First-principles data

At the HSE06 on r²SCAN geometries level, a metal with a share of the trapped electrons at an O vacancy (charge 0) in InGaZnO$_4$ (amorphous, low density, 4.75 g/cm³) (remark: such values missed their lab check, which had only other elements; a learned potential made the glass; some sites aren't minima in HSE06; some sites include a lasting rearrangement of the glass) shows a mean magnitude of the ¹¹⁵In quadrupolar coupling constant C_Q over 32 sites where that atom is In of 273 MHz, a lowest absolute value of C_Q(¹¹⁵In) across 32 sites occupied by indium of 123 MHz, a ¹¹⁵In C_Q magnitude (max. of 32 In sites) of 471 MHz, a site-to-site variation in the absolute ¹¹⁵In quadrupole coupling constant C_Q (1σ, 32 indium sites) of 95 MHz, a mean magnitude of the ¹¹⁵In quadrupolar coupling constant C_Q over the 15 sites coordinated by 3 O of 311 MHz and a mean magnitude of the ¹¹⁵In quadrupolar coupling constant C_Q over the 15 sites coordinated by 4 O of 236 MHz.